DFT results

transition-state theory on CCSD(T)//PBE0-D3(BJ) gives the gas-phase reaction Zn(NiPr2)2 → ZnH(NiPr2) + iPrN=CMe2 (remark: not checked against measurements) a base-10 logarithm of the high-pressure limiting rate constant (in s⁻¹) at 200 °C of -5.7, a base-10 logarithm of the high-pressure limiting rate constant (in s⁻¹) at 300 °C of -2.3 and a base-10 logarithm of the high-pressure limiting rate constant (in s⁻¹) at 400 °C of 0.1.